First-principles data

formula  symmetry  case  theory  remark  result
diamond cubic Si  Fd-3m  Cu on Si's site, charge +1, spin 1, about C3v symmetry, nucleus: Si with 4 Si at 2.35 to 2.36 Å, 5.94 Å from the atom with the most spin, mean of 6 alike  DD-PBE0 on HSE06 geometries  the ground state is unsure  net unpaired spin inside the atomic Voronoi polyhedron 0.030 electrons
Pca2_1 Hf0.5Zr0.5O2:(Al,Sc) with 3.12% Al and 3.12% Sc on the cation sublattice and 1.56% charge-compensating V_O on the O sublattice  -  relaxed lattice parameters and positions (zero stress), one Hf15Zr15AlScO63 SQS, no configurational averaging  r2SCAN+rVV10  -  effective CN of Al 4.9; mean bond length of aluminum atoms 1.881 Å; effective CN of Hf 6.7; mean bond length of hafnium atoms 2.125 Å; effective CN of Zr 6.6; mean bond length of zirconium atoms 2.139 Å
vitreous Al2O3  -  one Ne atom, lowest-energy solute site in one amorphous cell, centred 2.51 Å from the nearest atom of the solute-free host, minimum solute–host separation r(Ne–O) = 2.60 Å  PBE0-D3(BJ) on r2SCAN+rVV10 geometries  not checked against measurements; a learned potential made the glass  E_sol (vs. free gas, < 0 if bound) 0.31 eV
polar orthorhombic Hf0.5Zr0.5O2 (space group Pca2_1) with 6.25% of the cations replaced by La and 6.25% by P  -  fully relaxed, one Hf14Zr14La2P2O64 special quasirandom structure (SQS), single-domain, x_1 along the long axis and x_3 along P, with P referenced to fluorite  r2SCAN+rVV10  the polar phase is strongly distorted; a more distorted form of the stress-free polar phase is lower  clamped-ion elastic constant C33 445 GPa
fcc Rh(111) roughened by 0.5 monolayer of its own atoms on random lattice sites  -  mean of 2 samples, 100 Å² surface cell  r2SCAN + Boltzmann transport  this method missed its lab check  diffusivity of surface scattering, 1 - p (0 if perfectly specular) 0.890; (ρ − ρ_bulk)·d per surface of a thick film 4.62 μΩ cm nm
clean m-ZrO2(-111)  -  Cl atom (in Cl3Si; bonded to Si, and to Zr of the surface; one of 2 alike) of reacted SiCl4 (split into Cl3Si (on O and Zr) and Cl (on Zr)), adsorbed at a surface density of 0.75 × 10¹⁴ per cm²  r2SCAN ΔSCF on r2SCAN+rVV10 geometries  not checked against measurements; other products may be lower  Cl 2p3/2 core-electron binding energy shift (ΔCEBE) relative to Cl bound to Si in an isolated SiCl4 molecule -1.12 eV; initial-state component of the Cl 2p3/2 binding energy shift with respect to Cl bound to Si in gaseous SiCl4 0.20 eV; final-state contribution to the Cl 2p3/2 core-level shift relative to Cl bonded to Si in gas-phase SiCl4 -1.32 eV
gas-phase reaction cyclo[C(CH2CH3)(SiCl3)CHCHCHCH] → cyclo[C(SiCl3)CHCHCHCH] + C2H5  -  -  CCSD(T)//PBE0-D3(BJ)  -  ΔH_rxn at 298 K 298.1 kJ/mol
gas-phase dissociative ionization e⁻ + Zr(MeCp)Me(OMe) → ZrMe(OMe)⁺ + MeCp + 2 e⁻  -  -  ωB97M-V//ωB97X-D3(BJ)  not checked against measurements  thermodynamic threshold energy at 0 K 10.51 eV